Formula  System  Functional  Remark  Binding energy referenced to interstitial hydrogen 5.5 Å inside the silicon (positive when bound, Fermi level at the silicon valence band edge) [eV]  Binding energy with respect to the hydrogen interstitial 5.5 Å deep in the silicon (positive when bound) for a Fermi level in the middle of the silicon band gap [eV]  Energy cost of moving the bound H to an interstitial site 5.5 Å into the Si when the Fermi level lies at the Si conduction band minimum (CBM) [eV]
P on Si's site with added H near the interface of Si4O5N2 on Si(001)  1.0 Å into the Si from interface 1  HSE06 hybrid DFT  one site in one model; not checked against measurements  0.49  1.41  1.95